First-principles data

Task: estimate the GAM result for Mo4Co3 [P6/mmm].
Answer: formation energy per atom 0.2 eV per atom

Task: estimate the DFT (LDA) result for monoclinic InAl₂P₂As [Cm, #8] (remark: doubtful: it includes the strain energy of another functional's geometry).
Answer: formation energy per atom -0.4 eV per atom

Task: estimate the DFT-PBEsol result for monoclinic TiNb₂Si₃Ge₃ [C2, #5].
Answer: atomic volume 15 Å³/atom

Q: What does DFT-PBEsol give for CrIr2Rh [Ama2]?
A: The magnetic moment is 0.1 μB/atom.

Task: estimate the MS0 result for a V(Ru) (q = 0) center in tetragonal RuCo₂Cu [P4/mmm, #123] (32-atom cell).
Answer: D(E) averaged from about 0.4 eV below to about 0.4 eV above EF 0.673 states/eV per atom, spin polarisation of the electronic states near the Fermi level -4.16 %, net spin magnetic moment per cell 40.56 μB and maximum atom-resolved spin moment 2.022 μB

Task: estimate the DFT (r2SCAN) result for tetragonal strontium lanthanum gallate(100) surface [I4mm, #107] (9.6 Å film).
Answer: surface formation energy 1.2 J/m^2

Q: What does DFT-PBEsol give for rhombohedral Ba₂SrZn₂Ga₂ [R3̄m, #166]?
A: The formation energy per atom is -0.3 eV per atom.

Task: estimate the DFT (r2SCAN) result for a Sb(B) (q = 0) center in trigonal GaBPSb [P3m1, #156] (36-atom cell).
Answer: maximum host-atom displacement Δr_max 0.521 Å

Q: What does hybrid DFT (HSE06) give for monoclinic B₈P₂As₂BiSb₃ [Pm, #6]?
A: The calculated band gap is 1.0 eV.

Q: What does MACE-MPA-0 (machine-learned potential) give for Fe substituting for Rh (next to 12 Ir) in Ir7Rh3 [P-1] (1 in 9)?
A: The energy of substitution is -0.1 eV.

Q: What does DFT (r2SCAN) give for Ba3SrRu2O9 [P-3m1] (remark: doubtful: the run may have ended in a false, metastable or unconverged electronic or spin state)?
A: The D(E) averaged from about 0.4 eV below to about 0.4 eV above EF is 0.594 states/eV per atom and the maximum atom-resolved spin moment is 0.000 μB.

Q: What does DFT (r2SCAN) give for the (11-20) surface of RbPdF6 [R-3m] (3.9 Å film)?
A: The workfunction is 9.0 eV.

Task: estimate the HISS result for orthorhombic Ga₂NP(110) surface [Pmc2₁, #26] (9.1 Å film).
Answer: EA 3.4 eV

Q: What does DFT (r2SCAN) give for ilmenite-type nickel titanium oxide (remark: doubtful: two programs disagree under PBEsol)?
A: The k (193 nm) is 1.677.

Task: estimate the r2SCAN+D3(BJ) result for monoclinic HfZrTi₂S₄Se₄ [C2/m, #12].
Answer: atomic volume 22 Å³/atom

Q: What does DFT (r2SCAN) give for the (10-10) surface of ScRh4Ga3 [R-3m] (6.2 Å film)?
A: The D(E) averaged from about 0.2 eV below to about 0.2 eV above EF is 0.468 states/eV per atom.

Task: estimate the hybrid DFT (HSE06) result for Sr substituting for Ba (10-fold site) in Ba3VO5 [I4/mcm] (1 in 12).
Answer: calculated energy gap between occupied and unoccupied states 2.353 eV, net spin magnetic moment per cell 4 μB and maximum atom-resolved spin moment 0.904 μB

Q: What does HSE03 give for a Sn(Pt) center in Cu3Au-type CrPt₃ (1 in 24) (remark: doubtful)?
A: The net spin magnetic moment per cell is 26.11 μB.

Q: What does SOGGA give for tetragonal Ti₂NbPd(110) surface [P4/mmm, #123] (6.7 Å film)?
A: The workfunction is 4.2 eV.

Task: estimate the r2SCAN+D3(BJ) result for tetragonal RbAgBr₃ [I4/m, #87] (remark: doubtful: it includes the strain energy of another functional's geometry).
Answer: formation energy per atom -1.2 eV per atom

Task: estimate the HSE06+D3(BJ) result for an atomically thin sheet of orthorhombic vanadium(IV) selenide [Cmce, #64] (4 layers) (remark: doubtful).
Answer: calculated band gap 0.5 eV

Task: estimate the AM05 result for a Sr(Ba) center in orthorhombic Ba₂Au₃SnSb₄ [C222, #21] (1 in 6) (remark: doubtful: it includes the strain energy of another functional's geometry).
Answer: energy of substitution 0.7 eV

Task: estimate the PET-MAD-S 1.6 (machine-learned potential) result for orthorhombic CaMgAuIn [Cmc2₁, #36].
Answer: formation energy per atom -0.6 eV per atom

Task: estimate the DFT (r2SCAN) result for monoclinic Pb₅HgSe₆ [C2/m, #12].
Answer: formation energy per atom -0.6 eV per atom

Q: What does DFT (r2SCAN) give for tetragonal Ta₃B₂ [P4/mbm, #127]?
A: The atomic volume is 13 Å³/atom.

Task: estimate the EAM (force field) result for tetragonal CoNi₄Cu(101) surface [P4/mmm, #123] (9.6 Å film).
Answer: surface formation energy 2.0 J/m^2

Task: estimate the DFT (LDA) result for tetragonal La₂PdO₂(100) surface [I4/mmm, #139] (7.9 Å film).
Answer: ionization energy 3.0 eV

Q: What does DFT (r2SCAN) give for trigonal Y₃PdAg₂(112̄0) surface [P3̄m1, #164] (7.5 Å film)?
A: The avg. NN distance rNN is 2.973 Å, the slab thickness between the outermost nuclei is 5.117 Å and the shortest interatomic distance is 2.824 Å.

Task: estimate the DFT (LDA) result for tetragonal YSiGeTaO₈ [I4̄m2, #119].
Answer: conduction-band effective mass 1.63 m₀

Q: What does DFT-PBEsol give for tetragonal Ag₈In [I4/mmm, #139]?
A: The atomic volume is 17 Å³/atom.

Task: estimate the HSEsol result for trigonal MgZn₃SSe₃(112̄0) surface [P3m1, #156] (9.9 Å film).
Answer: calculated minimum direct band gap 3.169 eV

Q: What does DFT (r2SCAN) give for a Nb(Mo) center in triclinic Ti₂WMoC₃ [P1, #1] (1 in 4)?
A: The lattice parameter a is 3.052 Å, the lattice constant b is 5.266 Å, the unit-cell parameter c is 5.272 Å, the ⟨dNN⟩ (dopant site, 4-fold coordination) is 2.154 Å and the per-atom volume change ΔV/V0 is 0.765 %.